Crystal & Space group & System & Theory & Calculated lowest direct bandgap [eV] \\
\hline
InGa₇Te₃Se₅ & P3m1 & (0001) in-plane biaxial strain of +3% & r2SCAN50 & 2.667 \\
SbAs3Se6 & P21/m & +0.8% uniaxial strain along [100] & rev-vdW-DF2 & 0.629 \\